Calculated properties

| Compound | Space group | System | Functional | Density of states within about 0.2 eV of the Fermi level [states/eV per atom] |
|---|---|---|---|---|
| rhombohedral CdGePAs | R3m, No. 160 | under uniaxial strain of -1% in the [0001] direction | r²SCAN | 0.310 |